Task: estimate the PBEsol result for In2Ga2AsSb3 (space group Cm) (+1.5% biaxial strain in the (001) plane, other dimensions held).
Answer: strain-induced change in total energy 4.661 meV atom⁻¹ and half-trace of the in-plane stress tensor (compression negative) 1.610 GPa

Q: What does PET-OMAD-S (machine-learned potential) give for Ge11Si (space group Cm, No. 8) (-0.5% (010) biaxial strain)?
A: The strain-induced change in total energy is 0.493 meV atom⁻¹ and the half-trace of the in-plane stress tensor (compression negative) is -0.710 GPa.

Task: estimate the PET-MAD-S 1.6 (machine-learned potential) result for AgAu3Cu2Sn2 (space group Pm) (+3% biaxial strain in the (001) plane).
Answer: strain-induced change in total energy 6.024 meV atom⁻¹ and half-trace of the in-plane stress tensor (compression negative) 1.251 GPa

Q: What does PBE give for Ga3SbS4 (space group I4/mmm, No. 139) (-4.5% (001) biaxial strain)?
A: The strain-induced change in total energy is 40.21 meV atom⁻¹ and the half-trace of the in-plane stress tensor (compression negative) is -7.927 GPa.

Q: What does PET-OMat-S (machine-learned potential) give for CoNiSi2 (space group Pmc21, No. 26) (-2.4% (001) biaxial strain)?
A: The strain-induced change in total energy is 11.83 meV atom⁻¹ and the half-trace of the in-plane stress tensor (compression negative) is -6.776 GPa.

Q: What does rigid-ion Morse (force field) give for cubic perovskite BaTiO3 (+1% axial strain along [110] at fixed cross-section)?
A: The strain-induced change in total energy is 1.209 meV atom⁻¹ and the σ_uniaxial (tensile > 0) is 2.987 GPa.

Task: estimate the WC result for L12 FeNi3 (uniaxially strained by +0.5% along [001]) (remark: doubtful: it includes the strain energy of another functional's geometry).
Answer: strain-induced change in total energy 0.100 meV atom⁻¹

Q: What does GFN1-xTB (tight binding) give for Ti8CN3 (space group C222) (+1% biaxial strain in the (001) plane)?
A: The strain-induced change in total energy is 2.445 meV atom⁻¹ and the half-trace of the in-plane stress tensor (compression negative) is 2.673 GPa.

Task: estimate the PBEsol result for TeO3 (space group R-3c, No. 167) (under biaxial strain of -4.5% in the (0001) plane, other dimensions fixed).
Answer: strain-induced change in total energy 33.32 meV atom⁻¹ and half-trace of the in-plane stress tensor (compression negative) -10.98 GPa

Task: estimate the PBE+D3(BJ) result for Ti2Pt3Se10 (space group P-3m1, No. 164) (-1.5% (11-20) biaxial strain).
Answer: strain-induced change in total energy 3.464 meV atom⁻¹ and half-trace of the in-plane stress tensor (compression negative) -1.786 GPa

Q: What does PBEsol give for YInN2 (space group P21/m) (+1.5% biaxial strain in the (010) plane)?
A: The strain-induced change in total energy is 5.780 meV atom⁻¹ and the half-trace of the in-plane stress tensor (compression negative) is 4.547 GPa.

Task: estimate the PBEsol result for HfZr3O8 (space group I-42m, No. 121) (uniaxially strained by -1% along [110]).
Answer: strain-induced change in total energy 0.867 meV atom⁻¹ and σ_uniaxial (tensile > 0) -2.423 GPa